1. interstitial O near the interface of amorphous SiO2 on amorphous InGaZnO4, 3.2 Å into the amorphous InGaZnO4 from interface 2, bonded to 2 In + 1 O at charge +1, bonded to 3 In + 1 Zn at charge -2: HISS (remark: one site in one model; shallow levels aren't counted; includes a wider rearrangement of the stack) lowest-formation-energy charge state with the Fermi level at the valence band edge of amorphous InGaZnO₄ 1 e, stable charge state with the Fermi level at the conduction band minimum of a-InGaZnO₄ -2 e
2. O vacancy with extra NH, near the a-Al₂O₃/a-InGaZnO₄ interface, 0.7 angstroms inside the InGaZnO₄ (amorphous) from interface 2: TASK (remark: one site in one model; shallow levels aren't counted; the passivant doesn't stay bonded at the defect; includes a wider rearrangement of the stack) lowest-formation-energy charge state with the Fermi level at the valence band edge of amorphous InGaZnO₄ 2 e, stable charge state with the Fermi level at the conduction band minimum of a-InGaZnO₄ 0.00 e